Computed values

Calculations on Cl2OS [P21/m] with v2-sregTM yield a computed band gap of 3.49 eV.
With DFT-HSE06, we obtain for ordered PbSe0.5S1.5 [Pma2] a computed band gap of 0.51 eV.
Calculations on CNb3Si [Cmcm] with DFT-PBEsol yield a computed band gap of 0.00 eV.
Calculations on CsGeI6Sb [P312] with evGW0@PBEsol yield a computed band gap of 3.70 eV.